{"compound": "beta-Nb2N", "space_group": "P-31m", "method": "DFT-r2SCAN", "modulus of rigidity (G) [GPa]": 135, "E-modulus [GPa]": 348}
{"compound": "Zr₅Si₂As₂", "space_group": "No. 64", "method": "DFT-r2SCAN", "modulus of rigidity (G) [GPa]": 49, "E-modulus [GPa]": 130}
{"compound": "Sm₁₁Y₅O₂₄", "space_group": "No. 1", "method": "DFT-r2SCAN", "modulus of rigidity (G) [GPa]": 60, "E-modulus [GPa]": 158}
{"compound": "LaAu3", "space_group": "P63/mmc", "method": "DFT-r2SCAN", "modulus of rigidity (G) [GPa]": 24, "E-modulus [GPa]": 65}
{"compound": "CoNi₃Si₄", "space_group": "No. 6", "method": "DFT-r2SCAN", "modulus of rigidity (G) [GPa]": 92, "E-modulus [GPa]": 237}
{"compound": "Cu₅O₂(PO₄)₂", "space_group": "No. 2", "method": "DFT-r2SCAN", "modulus of rigidity (G) [GPa]": 41, "E-modulus [GPa]": 105}
{"compound": "Ba₃(BO₃)As", "space_group": "No. 194", "method": "DFT-r2SCAN", "modulus of rigidity (G) [GPa]": 30, "E-modulus [GPa]": 74}
{"compound": "CdV₂O₄", "space_group": "No. 88", "method": "r2SCAN+U", "modulus of rigidity (G) [GPa]": 50, "E-modulus [GPa]": 136}